At the r²SCAN+rVV10 level, RbRuCl₆ (R3̄m, rhombohedral) shows an average spin moment per Ru atom including induced moments of 3 Bohr magnetons.
At the r2SCAN level, Ni₄AuIn (F4̄3m, cubic) shows an average spin moment per Ni atom including induced moments of 0.39 Bohr magnetons.
According to r²SCAN+U, FeIn2SnO6 (P1) has an average spin moment per Fe atom including induced moments of 4 Bohr magnetons.
According to r²SCAN+U+rVV10, MnC₆O₆N₂H₆S₂F₆ (P1̄, triclinic) has an average spin moment per Mn atom including induced moments of 5 Bohr magnetons.
According to r2SCAN, PdPt (I4₁/amd, tetragonal) has an average spin moment per Pd atom including induced moments of 0.36 Bohr magnetons and an average spin moment per Pt atom including induced moments of 0.52 Bohr magnetons.
According to r2SCAN, LiTlOs2O8 (C2/m) has an average spin moment per Os atom including induced moments of 1 Bohr magnetons.
According to r²SCAN+U, TlMoF₆ (C2/m, monoclinic) has an average spin moment per Mo atom including induced moments of 1 Bohr magnetons.
According to r²SCAN+U, FeMoF₅ (C2/c, monoclinic) has an average spin moment per Fe atom including induced moments of 4 Bohr magnetons and an average spin moment per Mo atom including induced moments of 3 Bohr magnetons.
According to r2SCAN, SrIrO₃ (R3̄c, rhombohedral) has an average spin moment per Ir atom including induced moments of 0.99 Bohr magnetons.
According to r2SCAN, BaRh(SO4)2 (P-1) has an average spin moment per Rh atom including induced moments of 1 Bohr magnetons.
According to r2SCAN, Y₂CoRu (Fm3̄m, cubic) has an average spin moment per Co atom including induced moments of 1 Bohr magnetons.
At the r2SCAN level, BaSr₂IrO₆ (P2₁/c, monoclinic) shows an average spin moment per Ir atom including induced moments of 3 Bohr magnetons.
At the r²SCAN+U level, ZrVF₆ (Fm3̄m, cubic) shows an average spin moment per V atom including induced moments of 3 Bohr magnetons.
At the r²SCAN+U+rVV10 level, Cs₂CdVBr₆ (Fm3̄m, cubic) shows an average spin moment per V atom including induced moments of 3 Bohr magnetons.
According to r2SCAN, ZrVAt6 (P-31m) has an average spin moment per V atom including induced moments of 2.9 Bohr magnetons.
At the r²SCAN+U level, CsNiP₃O₉ (R3, rhombohedral) shows an average spin moment per Ni atom including induced moments of 2 Bohr magnetons.